Calculated properties

formula; space group; theory; cell volume per atom [Å^3/atom]
RbNbTe2; P63/mmc; r2SCAN+rVV10; 29.1
Sr3TiO5 (strontium titanium oxide); P4/ncc; r²SCAN; 16.1